Computed values

PET-OMAD-S (machine-learned potential) run on Ga3AlP3N [Amm2, #38] finished: lowest zone-center optical phonon frequency (negative if imaginary) = 70.93 cm^-1